Zr2La2As2O3 [I4/mmm] / r2SCAN meta-GGA / ΔEf -2.62 eV/atom
HgPbF6 [P312] / r2SCAN meta-GGA / ΔEf -1.90 eV/atom
SrV2O6 [C2/m] / r²SCAN+rVV10 / ΔEf -2.81 eV/atom
Fe3Se5S [P2/m] / r2SCAN meta-GGA / ΔEf -0.32 eV/atom
CaNaSbO4 [P2/c] / r2SCAN meta-GGA / ΔEf -2.13 eV/atom
CaGeN2 [R-3m] / r2SCAN meta-GGA / ΔEf -0.49 eV/atom
K3BP2 [R-3c] / DFT (PBE) / ΔEf -0.41 eV/atom
GdLiCl4 [I41/a] / r2SCAN meta-GGA / ΔEf -2.42 eV/atom